Task: estimate the r2SCAN meta-GGA result for the Ni2GaAl (110) surface (Fm-3m).
Answer: CO adsorption energy using the regularized-restored SCAN (r²SCAN) functional -1.25 eV

Q: What does r2SCAN meta-GGA give for the PdPt2Ag12Au21 (0001) surface (P-3m1)?
A: The CO adsorption energy using the regularized-restored SCAN (r²SCAN) functional is -0.33 eV, the COOH adsorption energy using the regularized-restored SCAN (r²SCAN) functional is -0.31 eV and the E_ads(CO) − E_ads(COOH) (r2SCAN) is -0.02 eV.

Task: estimate the r2SCAN meta-GGA result for the (001) surface of ScZr17Cu6Ga2Si28S3 (Amm2) (slab: large).
Answer: CO adsorption energy using the regularized-restored SCAN (r²SCAN) functional -0.53 eV

Task: estimate the r2SCAN meta-GGA result for the Ca2NiAu (001) surface (Amm2).
Answer: CO adsorption energy using the regularized-restored SCAN (r²SCAN) functional -2.13 eV

Task: estimate the r2SCAN meta-GGA result for the HfZrCN (110) surface (P4/mmm) (slab: large).
Answer: CO adsorption energy using the regularized-restored SCAN (r²SCAN) functional -0.94 eV

Q: What does r2SCAN meta-GGA give for the (0001) surface of CuTe (P3m1)?
A: The CO adsorption energy using the regularized-restored SCAN (r²SCAN) functional is -0.31 eV, the COOH adsorption energy using the regularized-restored SCAN (r²SCAN) functional is -0.60 eV and the E_ads(CO) − E_ads(COOH) (r2SCAN) is 0.30 eV.

Task: estimate the r2SCAN meta-GGA result for HfZrO4 (P-1).
Answer: CO adsorption energy using the regularized-restored SCAN (r²SCAN) functional -0.47 eV, NH3 adsorption energy using the regularized-restored SCAN (r²SCAN) functional -1.17 eV and E_ads(CO) − E_ads(NH3) (r2SCAN) 0.70 eV

Task: estimate the r2SCAN meta-GGA result for the Ta2CdC (0001) surface (P-3m1) (slab: large).
Answer: CO adsorption energy using the regularized-restored SCAN (r²SCAN) functional -0.06 eV

Q: What does r2SCAN meta-GGA give for the Cu6Au3Be2Zn4 (001) surface (I4/mmm)?
A: The CO adsorption energy using the regularized-restored SCAN (r²SCAN) functional is -0.48 eV, the meta-GGA (r2SCAN) adsorption energy for *C is 3.67 eV and the r2SCAN adsorption energy of C relative to that of CO is 4.15 eV.

Task: estimate the r2SCAN meta-GGA result for the (0001) surface of Ni2Te (R3m).
Answer: CO adsorption energy using the regularized-restored SCAN (r²SCAN) functional -1.08 eV

Q: What does r2SCAN meta-GGA give for the Pd7B4 (100) surface (P2_1/c) (slab: large)?
A: The CO adsorption energy using the regularized-restored SCAN (r²SCAN) functional is -1.24 eV.

Q: What does r2SCAN meta-GGA give for the Hf3Zr2TiC4N2 (001) surface (Pmma) (slab: large)?
A: The CO adsorption energy using the regularized-restored SCAN (r²SCAN) functional is -0.52 eV.

Q: What does r2SCAN meta-GGA give for the (24-1) surface of Mo15N16 (Cm)?
A: The CO adsorption energy using the regularized-restored SCAN (r²SCAN) functional is -1.72 eV.

Task: estimate the r2SCAN meta-GGA result for the CsRu3O6 (001) surface (P2_1/m) (slab: large).
Answer: CO adsorption energy using the regularized-restored SCAN (r²SCAN) functional -0.23 eV

Task: estimate the r2SCAN meta-GGA result for the KCu4As2 (0001) surface (R-3m) (slab: large).
Answer: CO adsorption energy using the regularized-restored SCAN (r²SCAN) functional -0.33 eV

Q: What does r2SCAN meta-GGA give for the WAl3 (112) surface (I4/mmm) (slab: large)?
A: The CO adsorption energy using the regularized-restored SCAN (r²SCAN) functional is -2.33 eV.

Task: estimate the r2SCAN meta-GGA result for the Zr6Pd7Sn10 (100) surface (C222) (slab: large).
Answer: CO adsorption energy using the regularized-restored SCAN (r²SCAN) functional -0.20 eV

Q: What does r2SCAN meta-GGA give for the Mg2CdF6 (110) surface (P4_2/mnm)?
A: The CO adsorption energy using the regularized-restored SCAN (r²SCAN) functional is -0.52 eV.